Computed values

orthorhombic SrCdSb₂O₇ (Imma, #74) by G0W0@r2SCAN, before the exciton → calculated G0W0 band gap without excitonic effects 3.93 eV